## LiCl(001) (rock salt type)–Pt(001) interface
r2SCAN+rVV10 results
interfacial spacing d: 2.62 Å

## KCl(001) (rock salt type)–Ir(111) interface
r2SCAN+rVV10 results
interfacial spacing d: 2.60 Å

## IrO₂(110) (rutile type)–Al₃Sc(111) interface
r2SCAN+rVV10 results
interfacial spacing d: 0.95 Å

## TaSi₂(112̄1) (C40 type)–Pd(001) interface
r2SCAN+rVV10 results
interfacial spacing d: 1.58 Å

## NiSi(011) (MnP type)–Rh(111) interface
r2SCAN+rVV10 results
interfacial spacing d: 1.66 Å

## Cu(001) on HfO2(110) (polar orthorhombic hafnia structure)
r2SCAN+rVV10 results
interfacial spacing d: 2.07 Å

## Ag(111) on Nb2O5(100) (B-type pentoxide structure)
r2SCAN+rVV10 results
interfacial spacing d: 2.31 Å

## Li-terminated LiAlO₂(101) (γ-LiAlO2 type)–TiN(001) interface
r2SCAN+rVV10 results
interfacial spacing d: 1.91 Å

## ZrO₂(210) (polar orthorhombic hafnia structure)–Pt(001) interface
r2SCAN+rVV10 results
interfacial spacing d: 2.06 Å

## Ni(001) on PbWO4(001) (scheelite structure)
r2SCAN+rVV10 results
interfacial spacing d: 1.55 Å

## Al-terminated V₂AlC(0001) (211 MAX type)–Ru(0001) interface
r2SCAN+rVV10 results
interfacial spacing d: 2.08 Å

## BaWO₄(001) (scheelite type)–Pt(001) interface
r2SCAN+rVV10 results
interfacial spacing d: 2.28 Å

## TaN(001) (rock salt structure)–La(111) interface
r2SCAN+rVV10 results
interfacial spacing d: 2.28 Å

## Nb(110) on NaF(001) (rock salt structure)
r2SCAN+rVV10 results
interfacial spacing d: 2.62 Å

## GaN(112̄0) (wurtzite type)–Rh(001) interface
r2SCAN+rVV10 results
interfacial spacing d: 1.96 Å

## Nb₂O₅(110) (B-type pentoxide type)–Bi(0001) interface
r2SCAN+rVV10 results
interfacial spacing d: 2.44 Å

## TiSi₂(001) (C49 structure)–Pt(001) interface
r2SCAN+rVV10 results
interfacial spacing d: 1.42 Å

## HfO₂(001) (baddeleyite structure)–Ir(001) interface
r2SCAN+rVV10 results
interfacial spacing d: 1.49 Å

## In(101) on NaF(001) (rock salt structure)
r2SCAN+rVV10 results
interfacial spacing d: 2.95 Å

## Ni(111) on LaGaO3(100) (orthorhombic perovskite structure)
r2SCAN+rVV10 results
interfacial spacing d: 1.26 Å

## BeAl₂O₄(100) (olivine type)–Co(0001) interface
r2SCAN+rVV10 results
interfacial spacing d: 1.94 Å

## TiAl(101) on Si-ended RuSi(111) (caesium chloride structure)
r2SCAN+rVV10 results
interfacial spacing d: 1.94 Å

## ZnWO₄(010) (wolframite type)–W(110) interface
r2SCAN+rVV10 results
interfacial spacing d: 1.65 Å

## Sc₂Si₂O₇(110) (thortveitite type)–Ir(001) interface
r2SCAN+rVV10 results
interfacial spacing d: 1.99 Å

## Sr₂TiO₄(001) (K2NiF4 type)–AgMg(110) interface
r2SCAN+rVV10 results
interfacial spacing d: 2.61 Å

## Cu3Au(111) on BeAl2O4(100) (olivine structure)
r2SCAN+rVV10 results
interfacial spacing d: 1.96 Å

## BeAl₂O₄(101) (olivine type)–Ni(111) interface
r2SCAN+rVV10 results
interfacial spacing d: 1.44 Å

## Pt(111) on ZrSiO4(101) (zircon structure)
r2SCAN+rVV10 results
interfacial spacing d: 2.34 Å

## LiAlO₂(100) (γ-LiAlO2 type)–Ni(001) interface
r2SCAN+rVV10 results
interfacial spacing d: 1.87 Å

## LaGaO₃(010) (orthorhombic perovskite type)–Ir(001) interface
r2SCAN+rVV10 results
interfacial spacing d: 1.96 Å

## ZnTiO₃(0001) (ilmenite type)–Sn(100) interface
r2SCAN+rVV10 results
interfacial spacing d: 2.22 Å

## CaWO₄(001) (scheelite type)–Rh(001) interface
r2SCAN+rVV10 results
interfacial spacing d: 1.96 Å